Calculated properties

triclinic calcium titanium molybdenum oxide (Ca₂TiMoO₆) in P1̄, #2 by hybrid DFT (HSE06) -> electronic permittivity 6.60, refractive index 2.57, birefringence 0.530, reflectance below the gap 0.193, electronic polarisability 18.0 Å³ per formula unit
CsNiPO$_4$·6H$_2$O in F$\bar{4}$3m by hybrid DFT (HSE06) -> electronic permittivity 2.27, refractive index 1.51, birefringence 0.000, reflectance below the gap 0.041, electronic polarisability 17.8 Å³ per formula unit
MnSb2O6 in P-31m by hybrid DFT (HSE06) -> electronic permittivity 3.68, refractive index 1.92, birefringence 0.163, reflectance below the gap 0.099, electronic polarisability 12.4 Å³ per formula unit
Ni$_2$GaS$_3$ in Cc by hybrid DFT (HSE06) -> electronic permittivity 9.89, refractive index 3.14, birefringence 0.806, reflectance below the gap 0.268, electronic polarisability 19.0 Å³ per formula unit
NiTi$_2$O$_5$ in C2/c by r2SCAN+U and HSE06 -> electronic permittivity 5.25, ionic permittivity 23.0, refractive index 2.29, birefringence 0.102, reflectance below the gap 0.154, electronic polarisability 11.7 Å³ per formula unit
Cu$_2$O(SeO$_3$) in P2$_1$/c by r2SCAN and HSE06 -> electronic permittivity 3.90, ionic permittivity 2.78, refractive index 1.97, birefringence 0.059, reflectance below the gap 0.107, electronic polarisability 10.3 Å³ per formula unit
Sr$_7$Mn$_4$O$_{15}$ in P2$_1$/c by hybrid DFT (HSE06) -> electronic permittivity 4.40, refractive index 2.10, birefringence 0.140, reflectance below the gap 0.126, electronic polarisability 43.2 Å³ per formula unit
Sr$_5$Nb$_4$O$_{15}$ in P$\bar{3}$c1 by hybrid DFT (HSE06) -> electronic permittivity 4.24, refractive index 2.06, birefringence 0.127, reflectance below the gap 0.120, electronic polarisability 39.6 Å³ per formula unit
La(HCO$_2$)$_3$ in R3m by hybrid DFT (HSE06) -> electronic permittivity 2.79, refractive index 1.67, birefringence 0.018, reflectance below the gap 0.063, electronic polarisability 12.4 Å³ per formula unit
Sb2Se3 in Fdd2 by r2SCAN and r2SCAN+rVV10 (remark: has imaginary modes) -> electronic permittivity 24.5, refractive index 4.95, birefringence 2.849, reflectance below the gap 0.441, electronic polarisability 30.1 Å³ per formula unit, highest polar longitudinal frequency 209 cm-1 [observed: Sb2Se3 (Pnma): electronic permittivity 13.7 (in the basal plane); Sb2Se3 (amorphous): refractive index 4.013 (at 633 nm, ellipsometry)]
rhombohedral yttrium rhodium fluoride (YRhF₆) in R3̄, #148 by hybrid DFT (HSE06) -> electronic permittivity 2.42, refractive index 1.55, birefringence 0.032, reflectance below the gap 0.047, electronic polarisability 8.98 Å³ per formula unit
Ba$_2$Hf$_7$O$_{16}$ in R$\bar{3}$ by hybrid DFT (HSE06) -> electronic permittivity 4.10, refractive index 2.03, birefringence 0.043, reflectance below the gap 0.115, electronic polarisability 39.2 Å³ per formula unit